First-principles data

Formula & Symmetry & Case & Functional & Result \\
\hline
orthorhombic AlLa$_3$O$_6$ & Cmc2$_1$ & - & HSE06 hybrid DFT & calculated least direct gap 5.85 eV \\
Na3Cu2FeO6 & C2/m & (131) surface & r2SCAN+U & ionization potential 4.6 eV \\
Nd2O2Te & I4/mmm & - & HSE06 hybrid DFT & electronic permittivity 6.06; lowest optical vibration at Γ 66 cm⁻¹; highest vibration at Γ, with the longitudinal shift 545 cm⁻¹ \\
tetragonal Ga$_2$Ca$_3$Ge$_2$SiO$_{12}$ & I4$_1$/acd & temperature: 300 & GGA-PBEsol & share of the heat-carrying phonons' scattering that is by four-phonon collisions at 300 K by the Boltzmann equation in PBEsol 4.3 %; free path beyond which half of the heat is carried at 300 K by the Boltzmann equation in PBEsol 78.0 nm \\